Crystal & Space group & Case & Functional & Remark & Result \\
\hline
hexagonal SiC (4H, P6₃mc) containing 7.6×10²⁰ Pb atoms/cm³ in place of 1.56% of the Si atoms & - & neutral dopant in a periodic supercell, hexagonal site with 4 C neighbors, undoped r2SCAN lattice parameters, 3m site symmetry, without SOC & TASK on r²SCAN geometries & not checked against measurements; another form is close in energy, and other methods may prefer it & band velocity relative to the undoped band's (corrected for the array's band folding, conduction band, at the level that one electron per dopant would reach) 0.99; spectral weight kept by the unfolded band (conduction band, at the level that one electron per dopant would reach) 92 %; share of the band on Pb (conduction band, at the level that one electron per dopant would reach) 1.1 %; share of the band on the replaced atom before doping (conduction band, at the level that one electron per dopant would reach) 1.1 % \\
intact Si–O bond near the interface of HfO2/SiO2 on Si0.75Ge0.25(001) strained to match Si & - & 1.7 Å into the amorphous SiO2 from interface 1, the upper (001) face of Si0.75Ge0.25 against SiO2, total charge 0, reaction: among the atoms of Si-O + H2, a step that breaks Hf-H and H-H and forms O-H and Si-H & r²SCAN & one path at one site in one model; a more direct path may be much lower; only H's modes are counted; not checked against measurements & zero-point correction to the forward barrier (with hydrogen) 0.025 eV; zero-point correction to the forward barrier (with deuterium) 0.017 eV; zero-point correction to the reverse barrier (with hydrogen) -0.132 eV; zero-point correction to the reverse barrier (with deuterium) -0.093 eV; zero-point correction to the reaction energy (with hydrogen) 0.157 eV; zero-point correction to the reaction energy (with deuterium) 0.111 eV \\
SiH3SiHSiH3 adsorbed on Si-terminated PtSi(011) (axes b < a < c) carrying 15.8 preadsorbed Si per nm² & - & slab cell with a surface area of 1.58 nm² & r²SCAN+rVV10//rev-vdW-DF2 & the same calculation in rev-vdW-DF2 missed its lab check on clean surfaces; the surface itself rearranges; the layer rearranges into a lower form than its reference; the search may have missed a lower arrangement of the layer & formation energy (against SiH4(g) and H2(g)) -1.05 eV; change in adsorption energy from the clean surface (positive if weaker) 0.23 eV \\
AlN & - & Ti(Al)–O(N) complex, charge 0, spin 1, about Cs symmetry, nucleus: N with 3 Al at 1.85 to 1.86 Å and 1 Ti at 2.14 Å, 2.14 Å from the atom with the most spin & HSE06 & - & principal ¹⁴N hyperfine value (smallest in size) -1.70 MHz; principal ¹⁴N hyperfine value (middle in size) -2.72 MHz; principal ¹⁴N hyperfine value (largest in size) -2.92 MHz; core-polarization part of the isotropic ¹⁴N hyperfine coupling -0.03 MHz \\
monoclinic ZrO2 & P21/c & As on O's site, on the O site with 3 Zr neighbours at a mean 2.09 Å, net spin 0 μB at charge +5 and 1 μB at charge +4, in a metastable form at charge +4 & DD-r²SCAN & it has rearranged away from the named sites; one charge is never the lowest (negative U) & transition level above valence band (+5/+4) 3.39 eV; transition level below conduction band (+5/+4) 2.62 eV \\
transition state for diffusion of O into the Si/Ti-terminated C54-TiSi2(131) surface & - & axes a < b < c, the most weakly bound atom of an adsorbed layer of 9.5 O atoms/nm² (7 per cell), with the others left on the surface, between its most stable site on the surface and that up to 2.15 Å deep & rev-vdW-DF2 & - & vibrational frequency of O in the fixed host (lower of two modes across the path) 349 cm⁻¹; vibrational frequency of O in the fixed host (higher of two modes across the path) 619 cm⁻¹ \\
reaction 1/3 [CuCl]3(g) + 1/2 CH3CH2OH(g) → Cu(s) + 1/2 CH3CHO(g) + HCl(g) & - & - & optB88-vdW//rev-vdW-DF2 & this method missed its lab check, putting depositions too far uphill & electronic reaction energy 0.25 eV; reaction free energy with each gas at 1 bar (200 °C) -0.27 eV; reaction free energy with each gas at 1 bar (300 °C) -0.35 eV; reaction free energy with each gas at 1 bar (400 °C) -0.43 eV \\
Pd substituting for one Si atom at a depth of 0.6 Å in Co/Si-terminated CoSi(100) & - & - & rev-vdW-DF2 & - & height of Pd above the clean surface's top atoms -0.51 Å; displacement of Pd from the lattice site 0.14 Å; distance from Pd to the nearest Co 2.42 Å; distance from Pd to the nearest Si 2.57 Å; Bader charge of Pd -0.36 e; largest displacement of a host atom 0.20 Å \\
monoclinic HfO2 & P2_1/c, #14 & Ti(Hf)–S(O) complex, charge -1, spin 1/2, on the O site with 3 Hf at a mean 2.08 Å, about C1 symmetry, nucleus: O with 3 Hf at 2.04 to 2.12 Å, 2.97 Å from the atom with the most spin & HSE06 & - & net p spin on the atom (in its PAW sphere) 0.005 electrons \\
PdSi & Pnma, #62 & unsupported (010) film with a thickness of 1.21 nm, made, 7-layer slab & PBEsol + non-self-consistent spin-orbit coupling on rescaled r²SCAN geometries & - & density of states at the Fermi level 0.354 states/(eV atom) \\
TaN & P-62m, #189 & Au(i) & PBEsol on r²SCAN geometries & not checked against measurements; may not be converged with the cell's size; it pushes an atom of N off its site & solution energy (against bulk Au) 9.31 eV \\
self-trapped holes (a peroxide at charge +2) in amorphous InGaZnO4 (cooled at 270 K/ps) & - & on atoms within a few Å of an O site at the VBM, initial bond lengths O–Zn 1.94, 1.99, 2.00 Å and O–In 2.22 Å & DD-PBE0 & a learned potential made the glass; not checked against measurements, and a related check on crystals missed; one site in one model & transition level below conduction band (+2/0) 1.69 eV; transition level above valence band (+2/0) 1.89 eV \\
Al at the Rh/SiO2 coincidence phase boundary, (111) plane of Rh against the O-terminated (0001) plane of α-quartz SiO2 & - & one impurity atom per 0.81 nm², near-coincidence match of 13:4 surface cells, in-plane rotation 13.9°, misfit accommodated by straining SiO2 -1.5% and -1.5% & GGA-PBEsol & the same calculation in r2SCAN missed its lab check; an idealized interface, with no sites tried inside the SiO2; may depend strongly on the coverage; the fracture surfaces are metastable; the bare oxygen-rich face may have a lower form & Rice-Wang change in the work of separation per solute atom (negative if embrittling) (solute on the Rh fracture surface) 1.71 eV \\
hydroxylated bixbyite In2O3(111) substrate with 3.4 × 10¹⁴ bridging OH groups/cm² & - & Br atom (bonded to In of the surface; accepting an H bond from O) of reacted HBr (split into Br (on In) and H (on O)), surface coverage 0.56 nm⁻² & r²SCAN ΔSCF on r²SCAN+rVV10 geometries & its lab check passed, but had no case like this; other products may be lower & core-level Br 3d5/2 binding energy (from the vacuum level of the adsorbate-free surface, calibrated to one measured line) 73.01 eV \\
the gas-phase oxidative addition Ru(cymene) + CH4 → RuH(cymene)(CH3) & - & cymene: p-cymene & ωB97X-D3(BJ) & - & C-H distance (broken bond, in the product) 2.39 Å; C-H Mayer bond order (broken bond, in the product) 0.05; Ru-C distance (new bond in the product) 2.06 Å; Ru-C Mayer bond order (new bond in the product) 0.98; Ru-H distance (new bond in the product) 1.61 Å; Ru-H Mayer bond order (new bond in the product) 0.90 \\
single F adatom on the Ni(100) surface & - & - & transition-state theory on RPBE & the same calculation in r2SCAN+rVV10 missed its lab check on barriers & rate per path of hopping in the easiest direction (25 °C) 1.9e+10 s⁻¹; rate per path of hopping in the easiest direction (100 °C) 5.9e+10 s⁻¹; rate per path of hopping in the easiest direction (250 °C) 2.2e+11 s⁻¹ \\